Simulation summary

* RuSi [Pm-3m, cubic], Rh diffusion by exchange with a vacancy, on Ru's site, paired with a vacancy of Ru, rich limits set by the pure elements or spontaneous vacancies, ignoring other compounds: PBEsol on r²SCAN geometries (remark: the same calculation in r2SCAN missed its lab check; an upper bound; sensitive to the numerical settings; diffusion in real samples may be far faster) Ru-rich activation energy for diffusion via equilibrium vacancies 5.40 eV, Si-rich activation energy for diffusion via equilibrium vacancies 4.48 eV